Si(100)-(2×1), with one H on each dimer atom, gain peak (mostly the symmetric C-H stretch of CH3 bonded to Si) in the infrared difference spectrum (after less before, reacting groups only, field normal to the surface, 20 cm-1 line width) of the step Si-H* + SiMe3(NMe2) → Si-SiMe3* + HNMe2, 1.2 nm² cell by r²SCAN+rVV10 (remark: the product may have lower forms) -> harmonic wavenumber 3009 cm-1
wurtzite AlN (P63mc), N-Hf pair (N_i–Hf_Al), charge -2, Cs symmetry, local vibrational mode: the 3rd highest of 3, mostly of atoms other than the defect's N by PBEsol at r²SCAN's lattice -> harmonic wavenumber (72-site cell, one k-point) 995 cm-1
monoclinic HfO2 (P21/c), C on O's site next to Ta on Hf's site, charge -1, at a 4-fold site of O, C1 symmetry, local vibrational mode: the only one, mainly a stretch of Ta-C by PBEsol at r²SCAN's lattice (remark: its lab check passed, but had no case like this) -> harmonic wavenumber 890 cm-1
alpha-quartz O2Si (P3221), C-As pair (C_O–As_Si), charge 0, C1 symmetry, local vibrational mode: the 2nd highest of 2, an asymmetric Si-C-As stretch, in a phonon gap by RPBE at r²SCAN's lattice (remark: its lab check passed, but had no case like this; may lie within the host's longitudinal optical band) -> harmonic wavenumber 889 cm-1